[r²SCAN+rVV10//rev-vdW-DF2] elementary step RuO(CH2CHCHCH2)* + * → Ru(CH2CHCHCH2)* + O* on Ru(0001) (remark: this method puts whole depositions too far uphill): energy change of the surface reaction, each species adsorbed on its own = -0.33 eV
[RPBE//rev-vdW-DF2] SiClN(C(CH3)(NCH3))(CH3)* → SiN(C(CH3)(NCH3))(CH3)* + Cl* on Si-terminated RhSi(011) (MnP-type, b < a < c) (remark: not checked against measurements): energy change of the surface reaction, each species adsorbed on its own = -0.38 eV
[optB88-vdW//rev-vdW-DF2] RhH(CO)4* → RhH(CO)3* + CO* on Rh(111) (remark: this method puts whole depositions too far uphill; a bond is so stretched that an adsorbate may be little more than its pieces): energy change of the surface reaction, each species adsorbed on its own = -1.06 eV
[optB88-vdW//rev-vdW-DF2] reaction W(N(CH3)2)* + H* → W* + HN(CH3)2* on Si-terminated tetragonal WSi2(112) (remark: this method puts whole depositions too far uphill): energy change of the surface reaction, each species adsorbed on its own = 1.13 eV
[rev-vdW-DF2] elementary step CH3C(CH2)(CH3)N* + * → CH3C(CH2)CH3* + N* on Mo(110) (remark: not checked against measurements): energy change of the surface reaction, each species adsorbed on its own = -0.36 eV
[rev-vdW-DF2] Cl-elimination step SiCl3N(C(CH3)(NCH3))(CH3)(ad) → SiCl2N(C(CH3)(NCH3))(CH3)(ad) + Cl(ad) on the Ni/Si termination of NiSi(111) (remark: not checked against measurements; a lower, chelated state may have been missed): energy change of the surface reaction, each species adsorbed on its own = -1.84 eV
[r²SCAN+rVV10//rev-vdW-DF2] elementary step SiCl2CH3* + * → SiClCH3* + Cl* on CoSi2(111) with Si termination (remark: not checked against measurements): energy change of the surface reaction, each species adsorbed on its own = -0.16 eV
[RPBE//rev-vdW-DF2] *MoO(OH)Cl2 → *MoO2Cl2 + *H on t-MoSi2(112) (tetragonal phase, Si-terminated) (remark: this method puts whole depositions too far uphill): energy change of the surface reaction, each species adsorbed on its own = -0.31 eV
[r²SCAN+rVV10//rev-vdW-DF2] reaction Ta((CH3)3CN)(NH)* → Ta((CH3)3CN)N* + H* on N-terminated ε-TaN(10-11) (remark: this method puts whole depositions too far uphill): energy change of the surface reaction, each species adsorbed on its own = -0.71 eV
[RPBE//rev-vdW-DF2] surface reaction CH3CH(CH3)CH3_ads → CH3CH(CH2)CH3_ads + H_ads on RhAl(110), Al/Rh termination (remark: not checked against measurements): energy change of the surface reaction, each species adsorbed on its own = 0.62 eV
[HSE06-D3(BJ)//r²SCAN+rVV10] α-cristobalite SiO2(101) terminated by 4.9 non-geminal single silanol groups per nm², reaction O-H* + Hf(NEt2)4 → O-Hf(NEt2)3* + HNEt2 (first ligand exchange), 1.63 nm² cell (remark: not checked against measurements; other bonds change too): reaction energy after desorption of the gaseous product, relative to the separated reactants = -2.83 eV
[rev-vdW-DF2//r²SCAN+rVV10] amorphous Si3N4 with surface densities of 4.3 NH2 and 4.3 NH per nm², reaction C2H2N3* + H* → triazole at a full inhibitor layer of 1,2,4-triazole (bound by triazole + NH2* → C2H2N3* + NH3; 3.4 per nm²), 1.16 nm² cell (remark: r2SCAN+rVV10 missed its lab check on layers' densities and losses; its edge-sharing tetrahedra may be unusually reactive; one patch of a glass that a learned potential made; the slab has a lower form): ΔEr (products adsorbed on the surface) = 1.67 eV, ΔE_rxn (separated products) = 3.52 eV, byproduct desorption energy, E_des = 1.86 eV
[optB88-vdW//rev-vdW-DF2] Al(C2H5)2F_ads → Al(C2H5)2_ads + F_ads on aluminum-terminated RuAl(100) (remark: this method puts whole depositions too far uphill): energy change of the surface reaction, each species adsorbed on its own = 0.78 eV
[rev-vdW-DF2] splitting of surface-bound HBr into adsorbed bromine and hydrogen atoms on W(110) (remark: not checked against measurements): energy change of the surface reaction, each species adsorbed on its own = -2.50 eV
[optB88-vdW//rev-vdW-DF2] decomposition of surface-bound CH3C(O)O to surface-bound CH2C(O)O and H on Ir(111) with 9.7 coadsorbed O atoms per nm², 1.03 nm² cell (remark: not checked against measurements; the layer rearranges into a higher form than its reference, and a lower one may exist; the search may have missed a lower arrangement of the layer): energy change of the surface reaction, each species adsorbed on its own = 1.39 eV
[rev-vdW-DF2] dissociation of adsorbed SiI3OH into adsorbed SiI3 and OH on the Si-terminated Mo3Si(110) surface (remark: not checked against measurements): energy change of the surface reaction, each species adsorbed on its own = 0.02 eV
[rev-vdW-DF2] surface reaction CH2C_ads → CHC_ads + H_ads on TiN(100), N/Ti termination (remark: not checked against measurements): energy change of the surface reaction, each species adsorbed on its own = 1.06 eV
[rev-vdW-DF2//r²SCAN+rVV10] pristine Cu(111), reaction Hf(NMe2)4 → C8H23HfN4* + H* (by C-H scission; Hf(NMe2)4 = tetrakis(dimethylamido)hafnium) at a full inhibitor layer of acetic acid (bound by AcOH → C2H3O2* + ½ H2; 6.7 per nm²), less one molecule per cell,, 1.48 nm² cell (remark: not checked against measurements; a product has no bond to the surface, and might desorb): final-state energy with products adsorbed, relative to reactants at infinite separation = 0.36 eV
[rev-vdW-DF2] reaction HMe-amd* → Me-amd* + H* on Ru/Si-terminated CsCl-type RuSi(110), HMe-amd: N,N'-dimethylacetamidine, Me-amd: N,N'-dimethylacetamidinate (remark: not checked against measurements): energy change of the surface reaction, each species adsorbed on its own = -0.32 eV
[r²SCAN on r²SCAN+rVV10 geometries] a-SiO2 with OH:Si = 1:6 (Si36O75H6 cell), reaction Si-OH + NH3 → Si-NH2 + H2O of one molecule with one Si-OH bond, at one 1.61 Å bond picked as typical, with the attacked Si bonded to 4 O, and the leaving O to 1 H and 1 Si at an angle of 123° to the bond (remark: the same calculation in r2SCAN+rVV10 missed its lab check on reaction energies; the glass is a bond-switching model): ΔE_rxn (vs. free molecule + empty glass, by-product removed to the gas phase, negative = favourable) = 0.53 eV
[RPBE//rev-vdW-DF2] reaction CH* → C* + H* on Al/Sc-terminated Al3Sc(111) precovered with 13.8 Al per nm², 1.16 nm² cell (remark: not checked against measurements): energy change of the surface reaction, each species adsorbed on its own = 0.81 eV
[RPBE//rev-vdW-DF2] the reaction CHC* → C2* + H* on Si-terminated PtSi(011) (axes b < a < c) (remark: not checked against measurements): energy change of the surface reaction, each species adsorbed on its own = 1.04 eV
[optB88-vdW//rev-vdW-DF2] reaction TiI4* + SiH3* → TiI3* + SiH3I* on Si-terminated C49-TiSi2(021) (axes a < c < b) (remark: this method puts whole depositions too far uphill; the surface itself rearranges): energy change of the surface reaction, each species adsorbed on its own = 1.02 eV
[r²SCAN+rVV10] Cu2O(100) with 5.6×10¹⁴ cm⁻² bridging OH (copper native oxide model), reaction CoCp(CO)2 → Co(C5H5)(CO)* + CO (CoCp(CO)2 = dicarbonyl(cyclopentadienyl)cobalt), 1.43 nm² cell (remark: not checked against measurements; a structure isn't fully relaxed): final-state energy with products adsorbed, relative to reactants at infinite separation = 0.18 eV, overall energy change of reaction from isolated reactants to isolated products = 0.92 eV, byproduct desorption energy, E_des = 0.74 eV